the reaction Mo(NH2)Cl* → MoCl* + NH2* on Mo/N-terminated β-Mo2N(001) by r²SCAN+rVV10//rev-vdW-DF2 (remark: the same calculation in rev-vdW-DF2 missed its lab check; the program warned about an electronic state) => forward activation barrier from the adsorbed reactant 1.20 eV